Relaxed structures from a DFT study of interstitial H near the interface of amorphous La2O3 on amorphous HfO2

They can include metastable forms and reference structures, such as a clean host or a free molecule. Learned potentials proposed many of the starting structures, and made any amorphous part.

A periodic cell (HHf40La36O134, charge +1), relaxed in HSE06:
211
Lattice="11 0 0 0 11 0 0 0 24.8596" pbc="T T T"
La 1.97 9.304 0.055
O 4.425 6.21 0.309
Hf 9.632 7.192 0.293
O 8.26 2.234 0.366
La 1.147 4.843 0.354
O 0.537 7.548 0.78
La 7.587 10.598 0.883
O 0.732 10.947 0.905
La 4.458 1.984 1.103
La 7.582 4.428 1.38
O 8.848 8.577 1.449
O 0.264 3.062 1.567
O 9.553 5.646 1.625
O 5.911 8.651 1.554
O 2.863 8.657 2.034
O 6.058 0.633 2.313
O 4.223 3.725 2.533
La 4.012 5.984 2.75
O 1.504 5.667 2.931
La 0.836 0.784 3.01
O 6.409 5.843 2.974
O 3.294 0.844 3.241
La 0.8 7.92 3.182
La 4.593 9.803 3.194
La 7.751 7.788 3.391
O 9.531 0.26 3.466
O 8.153 3.537 3.485
La 10.644 4.201 3.501
La 7.598 1.293 4.037
O 9.811 7.791 4.427
O 1.087 9.936 4.425
O 1.046 2.657 4.534
O 6.728 9.496 4.542
La 3.532 2.771 4.603
La 6.526 4.655 5.001
O 4.168 5.099 4.99
O 3.968 8.313 4.995
O 5.877 2.424 5.444
La 9.916 10.075 5.629
O 7.359 6.651 5.747
H 9.18 3.314 5.953
O 9.748 4.096 5.982
O 8.642 1.043 6.204
La 2.739 10.328 6.169
O 0.742 7.402 6.548
La 5.804 8.317 6.498
La 2.78 6.353 6.587
La 9.601 6.56 6.635
O 2.895 1.773 6.715
La 0.65 2.398 6.96
O 5.122 10.44 7.148
O 0.648 10.758 7.109
La 6.689 1.154 7.457
O 9.146 8.743 7.549
O 1.726 4.399 7.612
O 3.11 8.581 7.781
O 4.431 5.559 8.061
La 3.923 3.303 8.408
La 0.69 8.778 8.512
O 6.485 3.047 8.726
O 9.606 5.977 8.892
O 5.975 8.071 9.065
O 0.561 2.232 9.311
La 4.378 9.85 9.388
O 7.508 0.099 9.468
O 4.355 1.199 9.678
La 7.748 4.797 9.703
La 8.11 8.877 9.667
La 0.567 4.824 9.908
O 1.745 6.992 9.978
O 2.121 10.19 9.991
La 4.018 6.482 10.098
La 9.692 0.983 10.224
O 10.285 9.626 10.298
O 2.879 3.974 10.412
O 9.341 3.479 10.589
La 2.123 1.281 10.808
La 6.071 1.859 11.211
O 5.845 4.162 11.239
O 3.93 8.509 11.564
La 1.337 8.781 11.75
O 7.848 5.945 11.802
O 8.29 1.253 12.087
O 0.041 1.3 12.226
O 7.702 9.567 12.302
O 3.845 1.681 12.396
O 0.913 4.676 12.427
O 4.378 5.884 12.438
O 10.771 7.14 12.386
La 3.115 3.903 12.823
La 9.629 3.255 12.91
Hf 6.362 5.17 12.92
La 8.655 7.698 13.138
O 2.037 10.746 13.169
O 7.215 3.342 13.402
Hf 4.216 7.704 13.371
Hf 8.017 0.031 13.59
O 6.011 0.786 13.596
O 2.204 7.5 13.598
O 6.218 7.225 13.709
Hf 0.715 6.179 13.83
Hf 3.872 0.388 14.011
Hf 0.396 0.558 14.137
O 9.848 9.894 14.14
O 4.384 9.45 14.434
O 9.553 1.5 14.53
O 5.201 4.378 14.526
O 1.283 2.294 14.608
O 10.566 4.586 14.74
O 2.358 5.038 14.899
O 7.866 5.852 14.868
Hf 6.267 2.473 14.967
O 4.165 2.009 15.083
O 10.283 7.256 15.05
O 4.436 7.07 15.507
O 7.628 8.976 15.465
O 7.465 0.786 15.668
Hf 6.539 7.144 15.785
O 2.676 10.88 15.892
Hf 1.097 3.712 15.975
O 8.047 3.317 16.081
Hf 4.093 4.909 16.147
Hf 9.693 8.966 16.075
O 10.956 0.038 16.199
Hf 9.379 5.481 16.168
Hf 3.923 9.12 16.426
O 5.089 0.03 16.473
Hf 9.251 1.467 16.659
O 5.432 3.029 16.889
O 2.881 3.443 16.878
O 0.382 5.673 16.909
Hf 6.806 10.281 17.036
O 8.667 7.221 17.073
Hf 3.749 1.546 17.177
O 10.664 2.912 17.176
O 5.904 5.589 17.233
O 2.207 8.395 17.21
O 5.73 8.475 17.236
O 8.803 10.469 17.437
Hf 1.424 10.371 17.557
O 3.323 6.056 17.664
O 10.823 8.971 17.748
Hf 7.092 3.675 17.87
O 1.829 1.398 18.051
O 8.726 4.914 18.054
O 7.893 1.838 18.219
Hf 1.411 6.619 18.315
O 3.467 10.352 18.257
O 1.406 4.531 19.03
Hf 4.816 6.268 18.99
O 6.216 10.344 18.984
O 10.098 1.076 19.163
O 4.59 1.717 19.152
Hf 0.556 2.651 19.181
Hf 8.858 6.552 19.196
O 8.45 8.534 19.243
Hf 9.831 10.037 19.33
O 0.91 10.336 19.569
O 6.826 6.541 19.664
O 10.83 6.983 19.659
O 6.999 3.435 19.873
O 4.418 4.582 19.87
Hf 4.443 10.823 19.944
O 2.688 6.669 20.107
O 4.758 7.963 20.094
Hf 6.656 8.661 20.155
O 9.922 3.329 20.325
Hf 8.423 1.885 20.351
Hf 5.23 2.868 20.803
Hf 2.408 4.703 20.843
O 8.449 10.784 20.788
O 1.694 2.642 20.872
O 10.327 9.164 21.247
O 3.131 9.681 21.151
O 9.047 5.897 21.294
O 5.711 9.993 21.404
O 0.622 5.243 21.517
Hf 1.207 9.994 21.478
O 4.097 1.093 21.664
O 6.682 1.707 21.657
Hf 3.581 7.686 21.843
O 7.536 7.991 21.811
Hf 10.803 7.063 21.919
O 3.704 3.529 22.069
Hf 10.096 4.074 22.279
O 6.095 4.278 22.3
O 9.07 2.233 22.422
O 1.517 8.173 22.431
Hf 7.331 5.984 22.483
Hf 8.55 9.617 22.528
O 2.97 5.884 22.602
O 1.092 0.464 22.731
O 5.357 6.727 22.704
Hf 2.447 2.068 22.864
Hf 4.99 10.771 23.117
O 9.671 8.115 23.335
O 0.622 3.166 23.398
O 8.372 4.439 23.423
Hf 7.247 2.612 23.472
Hf 4.48 4.812 23.619
O 4.103 8.88 23.647
O 10.596 5.8 23.664
O 6.692 9.491 23.829
O 9.088 10.767 23.974
O 3.372 0.637 24.146
O 6.059 1.023 24.223
O 7.409 6.671 24.443
O 3.049 3.477 24.457
La 10.451 1.495 24.598
Hf 5.678 7.802 24.63
O 5.851 3.67 24.749

A periodic cell (HHf40La36O134, net moment 1 μB), relaxed in HSE06:
211
Lattice="11 0 0 0 11 0 0 0 24.8596" pbc="T T T"
La 1.97 9.284 0.054
O 4.433 6.216 0.303
Hf 9.627 7.181 0.291
O 8.271 2.246 0.365
La 1.149 4.841 0.37
O 0.532 7.537 0.783
La 7.604 10.604 0.904
O 0.734 10.932 0.877
La 4.463 1.981 1.111
La 7.563 4.429 1.423
O 8.844 8.572 1.431
O 0.287 3.034 1.536
O 5.909 8.667 1.541
O 9.552 5.625 1.605
O 2.865 8.641 2.023
O 6.079 0.653 2.316
O 4.26 3.728 2.532
La 4.027 5.984 2.762
O 1.517 5.638 2.878
La 0.839 0.763 2.991
O 6.405 5.852 2.967
O 3.304 0.855 3.176
La 0.813 7.893 3.188
La 4.594 9.811 3.184
O 9.521 0.262 3.424
La 7.742 7.786 3.396
O 8.162 3.566 3.526
La 10.658 4.176 3.5
La 7.613 1.31 4.065
O 9.823 7.789 4.41
O 1.106 9.919 4.403
O 1.081 2.608 4.499
O 6.681 9.503 4.507
La 3.538 2.758 4.592
O 4.131 5.096 5
O 3.954 8.313 4.975
La 6.512 4.661 5.069
O 5.848 2.42 5.461
O 7.334 6.745 5.649
La 9.916 10.034 5.616
O 10.098 4.196 5.898
O 8.588 0.877 6.184
La 2.728 10.311 6.174
H 9.242 3.879 6.259
La 5.785 8.337 6.471
La 2.763 6.322 6.621
O 0.724 7.366 6.569
O 2.883 1.756 6.702
La 9.541 6.553 6.661
La 0.64 2.39 6.94
O 5.113 10.448 7.15
O 0.643 10.716 7.1
La 6.696 1.16 7.465
O 9.137 8.745 7.551
O 1.761 4.364 7.659
O 3.111 8.556 7.767
O 4.445 5.506 8.074
La 3.885 3.26 8.421
La 0.669 8.744 8.513
O 6.432 2.888 8.954
O 9.632 6.068 8.955
O 5.955 8.032 9.079
O 0.54 2.181 9.288
La 4.367 9.832 9.386
O 7.497 0.039 9.458
La 7.746 4.757 9.642
O 4.28 1.153 9.696
La 8.11 8.824 9.657
La 0.561 4.83 9.905
O 1.778 6.968 9.98
O 2.108 10.154 9.985
La 4.067 6.469 10.097
La 9.66 0.964 10.201
O 10.272 9.619 10.306
O 2.849 3.906 10.433
O 9.358 3.492 10.576
La 2.095 1.259 10.803
La 6.042 1.871 11.169
O 5.804 4.197 11.241
O 3.932 8.51 11.57
La 1.343 8.764 11.739
O 7.835 5.959 11.787
O 8.27 1.258 12.073
O 0.017 1.298 12.225
O 7.684 9.566 12.316
O 3.82 1.675 12.404
O 0.905 4.679 12.431
O 10.77 7.139 12.389
O 4.357 5.892 12.453
La 3.11 3.897 12.812
La 9.616 3.261 12.887
Hf 6.356 5.177 12.903
La 8.649 7.697 13.127
O 2.02 10.733 13.175
O 7.209 3.352 13.395
Hf 4.209 7.709 13.376
Hf 7.996 0.04 13.577
O 5.998 0.787 13.613
O 2.197 7.505 13.609
O 6.212 7.23 13.712
Hf 0.712 6.178 13.833
Hf 3.86 0.394 14.011
Hf 0.377 0.556 14.12
O 9.834 9.901 14.143
O 4.379 9.456 14.442
O 9.541 1.511 14.523
O 5.203 4.383 14.53
O 1.282 2.285 14.606
O 10.562 4.582 14.74
O 2.355 5.036 14.902
O 7.868 5.862 14.869
Hf 6.261 2.481 14.96
O 10.28 7.258 15.049
O 4.161 2.013 15.089
O 4.433 7.072 15.513
O 7.623 8.977 15.475
O 7.459 0.792 15.673
Hf 6.535 7.145 15.783
O 2.68 10.885 15.901
Hf 1.095 3.704 15.966
O 8.046 3.326 16.078
Hf 4.09 4.909 16.144
Hf 9.687 8.967 16.07
O 10.953 0.048 16.195
Hf 9.377 5.48 16.166
Hf 3.924 9.124 16.431
O 5.09 0.032 16.485
Hf 9.249 1.47 16.642
O 5.433 3.029 16.892
O 2.877 3.443 16.879
O 0.38 5.675 16.907
Hf 6.809 10.283 17.037
O 8.671 7.222 17.075
Hf 3.749 1.547 17.18
O 10.665 2.91 17.178
O 5.905 5.59 17.233
O 2.205 8.397 17.21
O 5.729 8.475 17.242
O 8.805 10.48 17.439
Hf 1.422 10.374 17.553
O 3.325 6.057 17.663
O 10.819 8.98 17.741
Hf 7.095 3.673 17.87
O 1.827 1.399 18.055
O 8.726 4.916 18.055
O 7.912 1.847 18.221
Hf 1.412 6.617 18.312
O 3.465 10.353 18.263
O 1.409 4.538 19.028
Hf 4.819 6.273 18.986
O 6.22 10.35 18.985
O 10.109 1.076 19.198
O 4.592 1.721 19.153
Hf 0.556 2.657 19.182
Hf 8.862 6.557 19.192
O 8.45 8.539 19.238
Hf 9.834 10.04 19.333
O 0.915 10.324 19.564
O 6.829 6.544 19.665
O 10.833 6.992 19.652
O 7.003 3.436 19.873
O 4.423 4.586 19.867
Hf 4.446 10.828 19.945
O 2.695 6.674 20.103
O 4.763 7.969 20.089
Hf 6.66 8.668 20.155
O 9.923 3.342 20.321
Hf 8.43 1.888 20.359
Hf 5.236 2.872 20.807
Hf 2.413 4.708 20.842
O 8.443 10.78 20.789
O 1.7 2.65 20.866
O 3.133 9.685 21.148
O 10.329 9.169 21.247
O 9.052 5.908 21.287
O 5.711 9.995 21.404
O 0.627 5.252 21.508
Hf 1.211 9.996 21.476
O 4.105 1.098 21.662
O 6.688 1.712 21.663
Hf 3.589 7.69 21.841
O 7.54 7.995 21.808
Hf 10.804 7.068 21.919
O 3.707 3.534 22.067
Hf 10.105 4.08 22.276
O 6.093 4.285 22.294
O 9.081 2.235 22.418
O 1.521 8.175 22.427
Hf 7.332 5.986 22.473
Hf 8.549 9.621 22.536
O 2.976 5.888 22.597
O 1.096 0.474 22.717
O 5.36 6.735 22.694
Hf 2.453 2.074 22.864
Hf 4.998 10.778 23.12
O 9.675 8.12 23.336
O 0.632 3.17 23.386
O 8.377 4.445 23.403
Hf 7.256 2.619 23.483
Hf 4.484 4.816 23.623
O 4.11 8.885 23.642
O 10.6 5.803 23.652
O 6.7 9.498 23.825
O 9.087 10.777 23.975
O 3.377 0.642 24.138
O 6.066 1.028 24.227
O 7.411 6.674 24.431
O 3.058 3.483 24.456
La 10.462 1.498 24.593
Hf 5.686 7.809 24.626
O 5.862 3.678 24.744

A periodic cell (HHf40La36O134, net moment 1 μB), relaxed in HSE06:
211
Lattice="11 0 0 0 11 0 0 0 24.8596" pbc="T T T"
La 1.938 9.239 0.064
O 4.428 6.192 0.308
Hf 9.597 7.147 0.308
O 8.252 2.211 0.369
La 1.114 4.785 0.459
O 0.503 7.501 0.811
La 7.574 10.579 0.904
O 0.705 10.886 0.888
La 4.434 1.956 1.113
O 8.82 8.554 1.436
O 0.254 2.983 1.548
La 7.525 4.374 1.476
O 5.89 8.639 1.545
O 9.485 5.617 1.648
O 2.852 8.602 2.026
O 6.04 0.624 2.314
O 4.217 3.707 2.525
La 4.031 5.963 2.784
O 1.505 5.612 2.903
La 0.796 0.748 2.998
O 6.393 5.819 3.004
O 3.272 0.829 3.2
La 0.805 7.855 3.205
La 4.556 9.781 3.179
La 7.734 7.739 3.397
O 9.495 0.255 3.507
O 8.073 3.486 3.559
La 10.571 4.162 3.617
La 7.531 1.231 4.105
O 9.815 7.756 4.425
O 1.1 9.9 4.415
O 1.031 2.571 4.511
O 6.679 9.499 4.479
La 3.496 2.756 4.589
O 4.112 5.07 5.02
O 3.962 8.276 4.98
La 6.523 4.621 5.169
O 5.767 2.371 5.504
La 9.898 9.993 5.636
O 7.336 6.745 5.684
O 10.118 4.276 5.863
La 2.681 10.37 6.173
O 8.476 0.815 6.269
La 5.82 8.397 6.446
La 2.79 6.397 6.593
La 9.591 6.466 6.634
O 0.746 7.399 6.573
O 2.773 1.801 6.708
H 8.609 3.844 6.828
La 0.487 2.524 6.884
O 5.165 10.524 7.145
O 0.616 10.685 7.096
O 7.752 3.964 7.293
La 6.686 1.269 7.52
O 9.165 8.725 7.581
O 1.702 4.416 7.715
O 3.163 8.591 7.759
O 4.435 5.457 8.069
La 3.654 3.289 8.388
La 0.674 8.768 8.514
O 9.666 6.064 8.983
O 5.942 8.048 9.075
O 0.504 2.143 9.257
La 4.44 9.924 9.354
O 7.406 0.007 9.479
O 4.492 1.302 9.585
La 8.13 8.833 9.644
La 7.875 4.755 9.658
La 0.579 4.882 9.983
La 4.147 6.554 10.04
O 1.834 7.005 10.003
O 2.182 10.197 9.973
La 9.627 0.997 10.195
O 10.289 9.657 10.298
O 2.761 3.788 10.482
O 9.497 3.574 10.656
La 2.048 1.281 10.802
O 5.904 4.125 11.125
La 6.063 1.793 11.308
O 3.985 8.529 11.575
La 1.399 8.76 11.723
O 7.84 5.967 11.779
O 8.308 1.239 12.115
O 0.051 1.303 12.241
O 7.702 9.555 12.344
O 3.816 1.623 12.396
O 4.399 5.86 12.378
O 10.804 7.14 12.391
O 0.934 4.685 12.475
La 3.104 3.873 12.837
Hf 6.364 5.143 12.846
La 9.658 3.244 12.939
La 8.67 7.684 13.131
O 2.024 10.706 13.194
O 7.197 3.325 13.376
Hf 4.247 7.681 13.357
Hf 8.034 0.012 13.62
O 6.014 0.768 13.622
O 2.239 7.485 13.593
O 6.233 7.187 13.701
Hf 0.736 6.189 13.855
Hf 3.861 0.362 14.024
Hf 0.399 0.54 14.147
O 9.853 9.886 14.162
O 4.389 9.425 14.436
O 5.208 4.375 14.505
O 9.559 1.484 14.555
O 1.289 2.283 14.618
O 10.582 4.58 14.755
O 2.37 5.03 14.914
O 7.893 5.844 14.871
Hf 6.27 2.47 14.971
O 4.17 1.998 15.081
O 10.297 7.252 15.058
O 4.451 7.049 15.502
O 7.632 8.962 15.468
O 7.467 0.779 15.685
Hf 6.551 7.121 15.777
O 2.68 10.866 15.896
Hf 1.108 3.702 15.988
O 8.05 3.314 16.083
Hf 4.11 4.894 16.142
Hf 9.696 8.946 16.088
O 10.964 0.028 16.215
Hf 9.386 5.463 16.18
Hf 3.928 9.097 16.426
O 5.089 0.011 16.472
Hf 9.258 1.451 16.679
O 5.439 3.022 16.885
O 2.895 3.429 16.882
O 0.391 5.663 16.913
Hf 6.806 10.265 17.04
O 8.676 7.206 17.078
Hf 3.753 1.531 17.182
O 10.666 2.906 17.182
O 5.915 5.574 17.233
O 2.209 8.379 17.209
O 5.735 8.456 17.232
O 8.803 10.451 17.444
Hf 1.429 10.356 17.567
O 3.333 6.041 17.657
O 10.827 8.958 17.759
Hf 7.096 3.664 17.88
O 1.833 1.387 18.051
O 8.732 4.899 18.067
O 7.89 1.829 18.225
Hf 1.418 6.603 18.323
O 3.47 10.335 18.259
O 1.408 4.515 19.028
Hf 4.816 6.25 18.993
O 6.22 10.327 18.986
O 10.095 1.063 19.15
O 4.597 1.701 19.149
Hf 0.555 2.638 19.189
Hf 8.867 6.537 19.21
O 8.452 8.519 19.247
Hf 9.831 10.025 19.34
O 0.908 10.329 19.576
O 6.826 6.523 19.667
O 10.838 6.966 19.659
O 7.001 3.424 19.881
O 4.418 4.561 19.869
Hf 4.446 10.808 19.948
O 2.697 6.65 20.099
O 4.759 7.95 20.087
Hf 6.657 8.643 20.16
O 9.925 3.311 20.332
Hf 8.422 1.873 20.368
Hf 5.229 2.852 20.816
Hf 2.409 4.688 20.849
O 8.455 10.771 20.796
O 1.694 2.627 20.869
O 3.129 9.663 21.145
O 9.048 5.889 21.294
O 10.327 9.142 21.252
O 5.708 9.975 21.406
O 0.622 5.226 21.52
Hf 1.207 9.97 21.484
O 4.101 1.075 21.659
O 6.684 1.694 21.663
Hf 3.59 7.67 21.846
O 7.539 7.974 21.811
Hf 10.8 7.041 21.944
O 3.695 3.507 22.073
Hf 10.102 4.055 22.295
O 6.076 4.264 22.304
O 9.071 2.213 22.425
O 1.52 8.149 22.435
Hf 7.322 5.962 22.479
Hf 8.547 9.596 22.543
O 2.98 5.868 22.585
O 1.083 0.447 22.72
O 5.355 6.72 22.694
Hf 2.435 2.055 22.872
Hf 4.981 10.754 23.122
O 0.621 3.136 23.396
O 8.364 4.42 23.403
O 9.675 8.103 23.353
Hf 7.245 2.598 23.494
Hf 4.466 4.79 23.639
O 4.093 8.862 23.645
O 10.587 5.774 23.671
O 6.684 9.476 23.826
O 9.066 10.753 23.984
O 3.359 0.622 24.137
O 6.045 1.005 24.227
O 7.401 6.657 24.428
O 3.04 3.462 24.464
La 10.448 1.469 24.603
Hf 5.673 7.784 24.628
O 5.846 3.65 24.755

A periodic cell (HHf40La36O134, charge -1), relaxed in HSE06:
211
Lattice="11 0 0 0 11 0 0 0 24.8596" pbc="T T T"
La 1.96 9.161 0.116
La 1.2 4.678 0.322
O 4.432 6.167 0.297
O 8.29 2.176 0.363
Hf 9.645 7.111 0.36
O 0.561 7.379 0.879
La 7.584 10.549 0.919
O 0.71 10.833 0.883
La 4.375 1.942 1.105
O 0.307 3.018 1.484
La 7.56 4.343 1.528
O 8.836 8.517 1.453
O 5.894 8.61 1.566
O 9.478 5.618 1.725
O 2.879 8.553 2.051
O 6.017 0.616 2.265
O 3.744 3.785 2.365
La 4.022 5.981 2.862
La 0.748 0.775 2.988
O 6.349 5.732 3.023
O 3.248 0.828 3.097
La 4.545 9.779 3.216
La 0.768 7.958 3.327
La 7.672 7.7 3.433
O 9.496 0.193 3.483
O 8.125 3.456 3.57
La 10.591 4.261 3.686
O 1.542 5.866 3.719
La 7.529 1.223 4.064
O 0.973 2.581 4.509
La 3.462 2.749 4.523
O 9.718 7.869 4.461
O 6.574 9.413 4.474
O 1.105 9.999 4.462
O 4.234 4.926 5.032
O 3.873 8.18 4.96
O 5.74 2.244 5.265
La 6.541 4.51 5.36
La 9.861 10.065 5.702
O 7.291 6.692 5.765
O 10.04 4.383 5.852
La 2.654 10.472 6.235
O 8.396 0.859 6.253
La 2.564 6.422 6.318
O 0.629 7.639 6.544
La 5.66 8.265 6.519
La 9.561 6.569 6.627
O 2.806 1.944 6.708
La 0.499 2.642 6.884
O 5.06 10.501 7.084
O 0.566 10.858 7.15
La 6.55 1.301 7.493
O 1.661 4.526 7.624
O 6.38 3.716 7.723
O 9.088 8.81 7.658
O 3.035 8.745 7.788
O 4.213 5.89 7.862
La 3.856 3.554 8.216
La 0.632 8.879 8.539
O 9.568 5.922 8.882
O 5.857 8.089 9.043
O 0.473 2.302 9.263
La 4.44 10.004 9.34
H 7.76 2.279 9.433
O 4.398 1.447 9.506
La 7.789 4.632 9.58
O 6.933 10.895 9.598
La 7.997 8.893 9.7
La 0.526 4.923 9.935
La 3.947 6.677 9.94
O 1.673 7.144 10.022
O 2.127 10.318 10.018
La 9.69 1.065 10.191
O 10.212 9.714 10.335
O 2.858 4.055 10.352
La 2.146 1.444 10.624
O 9.531 3.623 10.709
O 5.921 4.041 11.116
La 6.082 1.699 11.241
O 3.951 8.602 11.557
O 7.799 5.999 11.693
La 1.337 8.868 11.746
O 8.339 1.215 12.087
O 0.104 1.323 12.203
O 4.438 5.907 12.296
O 3.815 1.637 12.362
O 0.973 4.695 12.437
O 10.796 7.144 12.384
O 7.673 9.534 12.366
La 3.159 3.945 12.719
Hf 6.373 5.136 12.771
La 9.683 3.264 12.927
La 8.673 7.668 13.119
Hf 4.263 7.712 13.303
O 2.039 10.678 13.27
O 7.247 3.352 13.373
Hf 8.051 0.008 13.604
O 6.035 0.786 13.589
O 2.263 7.492 13.55
O 6.243 7.179 13.682
Hf 0.769 6.196 13.813
Hf 3.871 0.375 13.992
Hf 0.407 0.559 14.105
O 9.87 9.886 14.124
O 4.427 9.443 14.423
O 9.567 1.484 14.536
O 5.219 4.374 14.459
O 1.302 2.275 14.616
O 10.618 4.604 14.739
Hf 6.303 2.479 14.938
O 2.405 5.022 14.872
O 7.94 5.874 14.879
O 4.209 1.978 15.081
O 10.35 7.268 15.053
O 4.458 7.055 15.471
O 7.673 8.938 15.477
O 7.487 0.75 15.665
Hf 6.547 7.115 15.742
O 2.739 10.876 15.928
Hf 1.138 3.706 15.957
O 8.068 3.278 16.064
Hf 4.128 4.89 16.102
Hf 9.746 8.965 16.074
O 10.994 0.002 16.187
Hf 9.447 5.516 16.17
Hf 3.958 9.103 16.412
O 5.132 0.002 16.512
Hf 9.278 1.446 16.65
O 5.468 3.029 16.864
O 2.919 3.424 16.859
O 0.443 5.659 16.906
Hf 6.847 10.24 17.036
O 8.782 7.231 17.107
Hf 3.789 1.526 17.167
O 10.706 2.884 17.163
O 5.944 5.576 17.195
O 2.237 8.375 17.192
O 5.757 8.438 17.218
O 8.84 10.452 17.447
O 3.364 6.035 17.639
Hf 1.464 10.353 17.567
O 10.866 8.967 17.762
Hf 7.133 3.659 17.853
O 8.764 4.902 18.033
O 1.871 1.375 18.059
O 7.935 1.826 18.217
Hf 1.459 6.606 18.316
O 3.497 10.3 18.283
O 1.441 4.51 19.019
Hf 4.856 6.25 18.965
O 6.262 10.3 18.99
O 4.64 1.685 19.143
O 10.139 1.048 19.171
Hf 0.585 2.631 19.169
Hf 8.909 6.533 19.195
O 8.493 8.513 19.266
Hf 9.871 10.014 19.349
O 6.865 6.524 19.628
O 0.95 10.301 19.588
O 10.876 6.956 19.659
O 4.467 4.563 19.843
O 7.041 3.425 19.86
Hf 4.487 10.791 19.946
O 2.73 6.642 20.092
O 4.799 7.928 20.099
Hf 6.696 8.625 20.169
O 9.951 3.309 20.317
Hf 8.457 1.86 20.362
O 1.728 2.616 20.847
Hf 5.279 2.848 20.792
Hf 2.446 4.678 20.83
O 8.495 10.755 20.812
O 3.175 9.648 21.17
O 9.081 5.871 21.3
O 10.36 9.117 21.27
O 5.749 9.959 21.413
O 0.66 5.21 21.519
Hf 1.246 9.941 21.492
O 6.726 1.695 21.645
O 4.137 1.058 21.655
O 7.574 7.947 21.821
Hf 3.627 7.645 21.856
O 3.743 3.501 22.027
Hf 10.83 7.019 21.954
Hf 10.122 4.039 22.278
O 6.122 4.247 22.313
O 9.106 2.195 22.419
O 1.554 8.118 22.442
Hf 7.365 5.946 22.509
O 3.009 5.841 22.587
Hf 8.585 9.565 22.556
O 1.101 0.443 22.692
O 5.39 6.69 22.698
Hf 2.491 2.018 22.817
Hf 5.003 10.713 23.13
O 0.652 3.123 23.374
O 8.403 4.396 23.409
O 9.718 8.076 23.388
Hf 7.27 2.574 23.507
Hf 4.517 4.77 23.627
O 10.62 5.739 23.674
O 4.113 8.822 23.66
O 6.7 9.442 23.841
O 9.079 10.732 23.992
O 3.376 0.59 24.126
O 6.064 0.986 24.202
O 3.078 3.397 24.373
O 7.425 6.627 24.451
La 10.482 1.433 24.576
Hf 5.689 7.747 24.658
O 5.865 3.628 24.778
